DFT results

crystal	case	theory	remark	excess energy of the P↑ state over the P↓ state [J m-2]
RuO2/o-Hf0.5Zr0.5O2/RuO2 stack in short circuit ((001)-oriented Pca2_1 film, O-terminated (100) electrodes)	8 cation planes thick, ordered alloy, rutile RuO2 strained to fit the film, abrupt single-domain model, polarization counted from cubic fluorite, with 1 O removed for each outermost cation at its top interface	PBEsol with a finer k-mesh on r2SCAN+rVV10 geometries	not checked against measurements; an electrode reconstructed; an energy is sensitive to spin	0.27
a shorted capacitor of polar (Pca21) Hf0.5Zr0.5O2 (111) between Pt(111) electrodes	6 cation planes thick, ordered alloy, fcc Pt strained to fit the film, abrupt single-domain model, polarization counted from cubic fluorite, with Al in place of all the outermost cations and 1/2 O removed for each outermost cation at its top interface	PBEsol on r2SCAN+rVV10 geometries	not checked against measurements; an electrode reconstructed; an energy is sensitive to the k-mesh	0.07